Nd2Ni2In [P4/mbm], (301) surface, no spin by r2SCAN meta-GGA -> surface energy per unit area 1.14 J/m2
CuPdSe4 [P2/c] by r2SCAN meta-GGA -> average volume per atom 20.5 Å^3/atom